compound; symmetry; theory; result
Y2GeSiO7; #8; DFT (PBE); average distance from Y to its 6 nearest neighbors 2.287 Å
YIn2Cu3O6; #12; DFT (PBEsol); "average distance from Y to its 6 nearest neighbors 2.267 Å; average distance from In to its 6 nearest neighbors 2.192 Å"
YAlSc4N6; #8; DFT (PBE); "average distance from Y to its 6 nearest neighbors 2.347 Å; average distance from Al to its 6 nearest neighbors 2.182 Å"
Y3In3AlGaN8; #8; DFT-LDA; average distance from Y to its 6 nearest neighbors 2.346 Å
YSc3HfZrO10; Cm; DFT (r2SCAN); "average distance from Y to its 6 nearest neighbors 2.237 Å; average distance from Sc to its 6 nearest neighbors 2.147 Å"
Sc3Y2AlN6; #5; DFT (PBE); "average distance from Y to its 6 nearest neighbors 2.382 Å; average distance from Al to its 6 nearest neighbors 2.266 Å"